First-principles data

A free-standing 2D crystal of Ge2Sb2Se5 [P-3m1, trigonal] (1 layer) was studied in rev-vdW-DF2, where its cleaving energy equals 0.32 J/m2.

Within LDA, the (010) surface of HfTiSi2 [Pmc21] (15.4 Å film) is found to have a mean density of states in a window of roughly ±0.2 eV centred on E_F of 0.607 states/eV per atom.

Al4CuTi [P4/nmm, tetragonal] was studied in PET-OMAD-S (machine-learned potential), where its elastic tensor component C44 equals 50.54 GPa, its isotropic Poisson ratio (VRH) equals 0.353, its longitudinal acoustic velocity (polycrystalline average) equals 6.049 km/s, its v_t (polycrystal) equals 2.881 km/s and its θ_D from elastic constants equals 369.9 K.

Within r²SCAN, a free-standing 2D crystal of ReWSe4 [Cm, monoclinic] (3 layers) is found to have a mean density of states in a window of roughly ±0.2 eV centred on E_F of 0.365 states/eV per atom.

Within GGA-PBE, Al4SiO8 [C2/m] is found to have a volume per atom of 9.8 A^3/atom.

A neutral Ca vacancy defect in CsCaH3 (cesium calcium hydride) [R-3m, rhombohedral] (under -1% of biaxial strain in the (111) plane (on the ordered crystal's own axes), 45-atom cell) was studied in HSE, where its computed widest gap in the density of states around E_F equals 3.557 eV, its computed E_LUMO − E_HOMO equals 0.083 eV, its total spin moment per cell equals 2 μB and its highest spin moment of any atom equals 0.124 μB.

SnGeSe2 [P21/m] was studied in rev-vdW-DF2, where its volume per atom equals 25.6 A^3/atom.

Within r²SCAN, Bi substituting for W (site 1 of 2) in a sheet of W2MoS6 (25% Bi) (remark: doubtful) is found to have a total spin moment per cell of 0.500 μB and a highest spin moment of any atom of 0.200 μB.